orthorhombic Li2S4U (space group Imma) was studied in r2SCAN, where its calculated smallest same-k valence-to-conduction gap with SOC equals 0.56 eV.

orthorhombic Ca2Ta2O7 (calcium pyrotantalate) (space group Cmcm) was studied in r2SCAN, where its calculated smallest same-k valence-to-conduction gap with SOC equals 3.40 eV.

monoclinic CuHf2Li3Se6 (space group C2/m) was studied in r2SCAN, where its calculated smallest same-k valence-to-conduction gap with SOC equals 0.69 eV.

Within r2SCAN, RaMoO4 (space group I41/a) is found to have a calculated smallest same-k valence-to-conduction gap with SOC of 4.55 eV.

triclinic C7H13Cl2N3OPt (space group P-1) was studied in r2SCAN+rVV10, where its calculated smallest same-k valence-to-conduction gap with SOC equals 3.05 eV.

Within r2SCAN+rVV10, Sr4Bi2O (space group I4/mmm) is found to have a calculated smallest same-k valence-to-conduction gap with SOC of 0.87 eV.

Within r2SCAN+rVV10, triclinic C12H12F4I2N2 (space group P-1) is found to have a calculated smallest same-k valence-to-conduction gap with SOC of 3.15 eV.

Within r2SCAN+rVV10, rhombohedral AgBr6Sr2Tl (space group R3) is found to have a calculated smallest same-k valence-to-conduction gap with SOC of 3.68 eV.

Within r2SCAN, cubic ordered Rb0.25Na0.75PaO3 (space group Im-3) is found to have a calculated smallest same-k valence-to-conduction gap with SOC of 3.00 eV.

Within r2SCAN, monoclinic BiF5Mg (space group C2/c) is found to have a calculated smallest same-k valence-to-conduction gap with SOC of 4.91 eV.

Within r2SCAN, triclinic Li7O6Sb (space group P1) is found to have a calculated smallest same-k valence-to-conduction gap with SOC of 4.57 eV.

Within r2SCAN+rVV10, monoclinic O2S2Tl2U (space group C2/m) is found to have a calculated smallest same-k valence-to-conduction gap with SOC of 0.98 eV.